DFT results

DFT (LDA) run on NbTa2Sr4LiO12 (I4/mmm) (remark: doubtful: it includes the strain energy of another functional's geometry) finished: E_mix (ref. LiSr4Ta3O12 and LiSr4Nb3O12, both Im-3m) = -0.212 meV atom⁻¹